When spinel MgV2O4 is calculated with r2SCAN+rVV10, the formation energy is -2.79 eV/atom. We ran HSEsol on Ba2TaIrSe6 (P-3m1) and found that its volume is 25.5 Å³/atom. We ran r2SCAN+rVV10 on Ag2SnSe3 (Cc) and found that its shear modulus is 9 GPa and its Young's modulus is 26 GPa. We ran G₀W₀@r2SCAN, before the exciton on RbAlO2 (Fd-3m) and found that its calculated band gap by G0W0, before the exciton is 6.62 eV. We ran DFT (r2SCAN) on LiB2F7 (P-1) and found that its volume is 12.0 Å³/atom. We ran hybrid DFT (HSE06) on BaBeSiO4 (F-43m) and found that its magnetic moment is 0.00 μB/atom. When LuPb2 (Immm) is calculated with DFT (r2SCAN), the magnetic moment is 0.00 μB/atom. When TlSeO3F (P-1) is calculated with r2SCAN+rVV10, the magnetic moment is 0.00 μB/atom. We ran hybrid DFT (HSE06) on Ba2La6O11 (R-3m) and found that its calculated least direct gap is 4.08 eV. We ran DFT (r2SCAN) on NaCuS (Pnma) and found that its formation energy is -0.80 eV/atom. When Zr2HgS (R-3m) is calculated with DFT (r2SCAN), the magnetic moment is 0.00 μB/atom. We ran r2SCAN+U on MnPdF6 (Fm-3m) and found that its lead of parallel spins over the best other order is 65 meV per magnetic atom. Experiment gives LiCl(H2O) (phase not stated) a formation enthalpy of -713 kJ/mol. When LiCl·H2O (Pmm2) is calculated with r2SCAN+rVV10, the formation energy is -1.48 eV/atom. When cubic KSbF6 is calculated with DFT (r2SCAN), the formation energy is -2.77 eV/atom. When CuNbO3 (C2/m) (gap: HSE06, wavelength: 589, thickness: 500) is calculated with an independent-particle absorption spectrum (r2SCAN, shifted to HSE06's gap), the calculated height of the onset of absorption above the band gap is 0.04 eV, the refractive index at 589 nm is 2.60 and the birefringence at 589 nm is 0.297. We ran DFT (r2SCAN) on CuHgSbSe3 (Cmc2_1) and found that its magnetic moment is 0.00 μB/atom. We ran DFT (r2SCAN) on CuNiCl3 (R-3c) and found that its magnetic moment is 0.00 μB/atom. When TlBaTaSe4 (P21/m) is calculated with DFT (PBE), the formation energy is -1.09 eV/atom. We ran r2SCAN+rVV10 with independent particles and HSE06's gap, at 589 nm on Cs3SbS3 (P213) (gap: HSE06, wavelength: 589, thickness: 500) and found that its birefringence at 589 nm, if that lies below the direct gap is 0.000. When KBaBiTeO6 (P4/nmm) is calculated with hybrid DFT (HSE06), the calculated band gap is 2.65 eV. When V2Rh3Ir3 (R-3m) is calculated with DFT (r2SCAN), the magnetic moment is 0.00 μB/atom. When AgRhF6 (P4_2/mcm) is calculated with r2SCAN+rVV10 (remark: the magnetic order is undecided), the magnetic moment is 0.25 μB/atom. We ran DFT (r2SCAN) on EuMg2N2 (P-3m1) and found that its bulk modulus is 108 GPa. When TlHgAu(CN)3 (C2/m) is calculated with r2SCAN+rVV10, the formation energy is 0.35 eV/atom.